Computed values

At the PBEsol+D3 level, Ge on the Bi site in Ba₂LuBiO₆ (C2/m) (1 in every 4 substituted) shows a total magnetic moment per cell of 0.999 Bohr magnetons and a largest local spin magnetic moment μ_spin of 0.162 Bohr magnetons.
At the M11-L level, Sc₂Ir₃RuAs₄ (C222) shows a DOS within ~0.4 eV of E_F of 0.521 states/eV per atom.
At the MACE-MPA-0 (machine-learned potential) level, LaY₂Fe₉ (R-3m) shows a volume per atom of 16.0 Å^3/atom.
At the GGA-PBEsol level, Mg₂Pb₃S₃Se₂ (R-3m) shows a C13 of 47.39 GPa, a C33 of 101.2 GPa, a C44 of 43.05 GPa, a Poisson's ratio ν_H in the Hill approximation of 0.284, a polycrystalline longitudinal elastic wave velocity v_l of 4.007 km s⁻¹ and a v_t (polycrystal) of 2.200 km s⁻¹.
According to r²SCAN, Al on the Ge site (site 1 of 3) in SrGe₂O₅ (P-1) (1 in every 8 substituted) has a substitution energy of -1.83 eV.
At the GGA-PBEsol level, Ru on the Ti site in tialite (dialuminium titanium pentaoxide) (1 in every 6 substituted) shows a total magnetic moment per cell of 2 Bohr magnetons and a largest local spin magnetic moment μ_spin of 1.147 Bohr magnetons.
At the r²SCAN level, a (110) slab of ZrNbRu₂ (Fm-3m) (4.5-Å-thick slab) shows a ⟨d_NN⟩ of 2.576 Å, a slab thickness between the outermost nuclei of 2.595 Å and a minimum atomic pair distance r_min of 2.537 Å.
At the r²SCAN level, a (10-10)-oriented film of LaRuZn (ca. 12 Å thick, in the ordered crystal's own setting) shows a DOS within ~0.2 eV of E_F of 0.494 states/eV per atom.
At the PET-OMat-S (machine-learned potential) level, a (110) slab of Ti₂CrZn (P4/mmm) (6.5-Å-thick slab) shows a γ_surf of 2.02 J/m^2.
At the PET-OMAD-S (machine-learned potential) level, Mg₂YPd₄Al (R-3m) (remark: without LO-TO splitting) shows a highest phonon wavenumber at q = 0 (without LO–TO splitting) of 320 1/cm.
According to MS-B86bl, a (100) slab of Nb₅Fe (Cmmm) (6.8-Å-thick slab) has a magnetic moment per atom of 0.23 μ_B/atom.
According to HSE, a (11-20) slab of CsHSe (R3m) (14.0-Å-thick slab) has a calculated minimum direct band gap of 3.664 eV.